individual Au atom on an uncovered RuAl(110) substrate, adsorption only, no surface reaction
functional: RPBE
remark: the same calculation in r2SCAN+rVV10 missed its lab check
adatom adsorption energy vs. free atom, sign chosen so that positive means bound: 2.68 eV

a single Zn adatom on hydroxylated α-Al2O3(0001), with 15.3 bridging OH per nm², unreacted with the surface
functional: r2SCAN+rVV10
remark: this method missed its lab check
adatom adsorption energy vs. free atom, sign chosen so that positive means bound: 0.27 eV

single Mn atom adsorbed on monolayer 1T-HfS<sub>2</sub>, adsorption only, no surface reaction
functional: rev-vdW-DF2
remark: the same calculation in r2SCAN+rVV10 missed its lab check
adatom adsorption energy vs. free atom, sign chosen so that positive means bound: 2.67 eV

individual Pd atom on an uncovered RuO<sub>2</sub>(110) substrate, adsorption only, no surface reaction
functional: DFT (PBEsol)
remark: the same calculation in r2SCAN+rVV10 missed its lab check; the slab's magnetism may be an artefact
adatom adsorption energy vs. free atom, sign chosen so that positive means bound: 2.50 eV

a single Re adatom on Si(100)-(2×1), with one H on each dimer atom, including any reaction with the surface
functional: HSE06+D3(BJ)//r2SCAN+rVV10
remark: the same calculation in r2SCAN+rVV10 missed its lab check; an atom lies within the surface; it reacts with the surface, and a lower structure may well be missing
adatom adsorption energy vs. free atom, sign chosen so that positive means bound: 4.59 eV

isolated Sn adatom on H-terminated 4H-SiC(0001) (one H per topmost Si), adsorption only, no surface reaction
functional: r2SCAN+rVV10
remark: this method missed its lab check
adatom adsorption energy vs. free atom, sign chosen so that positive means bound: 0.51 eV

Sb/Ge(100)-p(2×2) (single adatom, clean surface with buckled dimers), adsorption only, no surface reaction
functional: DFT (PBEsol)
remark: the same calculation in r2SCAN+rVV10 missed its lab check; may include a change of the surface itself; the intact adatom is only metastable
adatom adsorption energy vs. free atom, sign chosen so that positive means bound: 2.85 eV

one Mg atom on an otherwise adsorbate-free monoclinic HfO<sub>2</sub>(-111) slab, adsorption only, no surface reaction
functional: rev-vdW-DF2
remark: the same calculation in r2SCAN+rVV10 missed its lab check; rests on an intact structure that is metastable against reacting with the surface
adatom adsorption energy vs. free atom, sign chosen so that positive means bound: 0.77 eV